GGA-PBEsol run on hydroxylated (101) face of α-cristobalite SiO2 with 4.9 OH nm⁻² present as single silanols, band of the bend of CH bonded to two C and Hf (the 2nd highest in wavenumber of 6 such; one mode per cell) at the reacting site before the step O-Hf(C5H5)(NMe2)(OH)* + H2O → O-Hf(C5H5)(OH)2* + HNMe2 (earlier: HfCp(NMe2)3 binds at O-H and loses NMe2 as HNMe2, then H2O replaces the grafted group's NMe2 with OH, releasing HNMe2), lateral cell size 1.6 nm² (remark: such values missed their lab check in r2SCAN+rVV10) finished: harm. freq. = 1227 cm⁻¹